{"formula": "amorphous Si3N4 with 4.3 NH2 and 4.3 NH per nm²", "case": "etch step (*N)3Si(NH2) + HF(g) + HF(g) → (*N)3SiF + HF(g) + NH3(g) (HF replacing NH2, with a second HF as the proton's relay), initial first coordination shell of one Si: four N neighbors at 1.73, 1.73, 1.79, 1.79 Å, in-plane cell area 1.16 nm²", "xc": "rev-vdW-DF2//r2SCAN+rVV10", "remark": "not checked against measurements; a proton is already shared or passed in the adsorbed state; one patch of a glass that a learned potential made; one site of one small amorphous model; the surface is metastable, as it has a lower form", "co-adsorption energy of both molecules before reaction (negative if bound) [eV]": -1.80}
{"formula": "H-terminated Ge(111) (one H per surface Ge atom)", "case": "etch step (*Ge)GeH2(OH) + HF(g) + H2O(g) → *GeH + GeH2F(OH)(g) + H2O(g) (HF breaking the last Ge-Ge back bond, with H2O as the proton's relay), in-plane cell area of 1.25 nm²", "xc": "HSE06-D3(BJ)//r2SCAN+rVV10 with a ωB97M-V cluster correction", "remark": "not checked against measurements", "co-adsorption energy of both molecules before reaction (negative if bound) [eV]": -0.93, "reaction energy (from the separated reactants to the separated products) [eV]": -0.05, "reaction energy (from the separated reactants to the adsorbed products, before desorption) [eV]": -0.61, "desorption energy of both gaseous products [eV]": 0.57}
{"formula": "α-SiO2 (cristobalite) (101) functionalized with 4.9 OCH3 groups per nm²", "case": "etch step (*O)3Si(OCH3) + HF(g) + HF(g) → (*O)2SiF(OCH3) + *OH + HF(g) (HF breaking the Si-O back bond, with a second HF as the proton's relay), in-plane cell area of 1.63 nm²", "xc": "rev-vdW-DF2//r2SCAN+rVV10", "remark": "not checked against measurements", "co-adsorption energy of both molecules before reaction (negative if bound) [eV]": -0.95, "reaction energy (from the separated reactants to the separated products) [eV]": 0.48, "reaction energy (from the separated reactants to the separated products, at the best site found) [eV]": -0.33, "reaction energy (from the separated reactants to the adsorbed products, before desorption) [eV]": 0.10}